crystal; space group; method; result
SrNiCuIn; R3m; r2SCAN meta-GGA; "unscreened plasma frequency 5.33 eV; vF,rms 6.93 ×10⁵ m/s; electrical resistivity times electron MFP 12.6 ×10⁻¹⁶ Ω m²; smallest intraband plasma frequency 3.05 eV; largest principal plasma frequency 6.16 eV; figure of merit ρλ along the optimal transport axis 9.74 ×10⁻¹⁶ Ω m²"
CaY2Pt2; P4/mbm; r2SCAN meta-GGA; volume 23.9 A^3/atom